Computed values

[r2SCAN with spin–orbit coupling] V3Te4Se2 in C2/m: Se orbital moment for magnetization along the b axis = 0.006 Bohr magnetons
[DFT (r2SCAN)] IrIn3Sn in C2/m, 193Ir Mössbauer spectrum: quadrupole splitting ΔEQ of Ir = -0.86 mm/s, principal EFG component Vzz at the Ir site = -5.59 ×10²¹ V/m², asymmetry parameter η of the Ir EFG tensor = 0.03
[DFT (r2SCAN)] AuPd3Sn4Sr2 in P-4m2: Au quadrupolar coupling constant CQ (absolute value) = 55.5 MHz, highest Au NQR frequency = 27.7 MHz
[DFT (r2SCAN)] IrNbNi2 in Cmcm, 193Ir Mössbauer spectroscopy: quadrupole splitting ΔEQ of Ir = 2.11 mm/s, principal EFG component Vzz at the Ir site = 12.7 ×10²¹ V/m², asymmetry parameter η of the Ir EFG tensor = 0.71
[r2SCAN with HSE06 band edges] Ba3V2O8 in R-3m, Cl on O's site, site 6c at 0 0 0.33, in the growth that favours it most (remark: further charges may be stable): ΔEf(q = +1) with the Fermi energy at the VBM = -1.49 eV
[r2SCAN with spin–orbit coupling] AlN3Ti4 in P63/mmc, n-type conduction (remark: The undoped crystal's own electrons and holes change the coefficient by 10 μV/K or more up to 10²¹ per cm³ at 300 K, up to 10²¹ at 600 K and up to 10²¹ at 900 K, and the second set's often at heavier doping and lower temperature too. Those values hang on the overlap, and on giving electrons and holes the same relaxation time. r2SCAN can close a real gap. HSE06 gives these bands no gap): Seebeck coefficient (1e+18 cm⁻³ doping, 300 K) = -8 μV K⁻¹, Seebeck coefficient (1e+19 cm⁻³ doping, 300 K) = -8 μV K⁻¹
[DFT (r2SCAN)] Ir2Nb5Ta in P-4m2: Ir quadrupolar coupling constant CQ (absolute value) = 40.4 MHz, highest Ir NQR frequency = 21.0 MHz
[DFT (r2SCAN)] Ba2NiAuN in P4/mmm: principal EFG component Vzz at the Au site = -8.37 ×10²¹ V/m², asymmetry parameter η of the Au EFG tensor = 0.00, Au quadrupolar coupling constant CQ (absolute value) = 111 MHz, highest Au NQR frequency = 55.4 MHz
[DFT (r2SCAN)] GeLa2 in Pnma: principal EFG component Vzz at the Ge site = 0.98 ×10²¹ V/m², asymmetry parameter η of the Ge EFG tensor = 0.49, Ge quadrupolar coupling constant CQ (absolute value) = 4.66 MHz, highest Ge NQR frequency = 0.762 MHz
[hybrid DFT (HSE06)] trigonal Te, lithium interstitial: (0/+) thermodynamic transition level above the valence band edge = 0.60 eV
[DFT (r2SCAN)] Nb2IrPd2 in Immm: principal EFG component Vzz at the Nb site = -1.45 ×10²¹ V/m², principal EFG component Vzz at the Ir site = 9.22 ×10²¹ V/m², asymmetry parameter η of the Ir EFG tensor = 0.94
[DFT (r2SCAN)] Au2NbGa in P4/mmm, 197Au Mössbauer spectrum: quadrupole splitting ΔEQ of Au = -0.32 mm/s, principal EFG component Vzz at the Au site = -3.04 ×10²¹ V/m², asymmetry parameter η of the Au EFG tensor = 0.00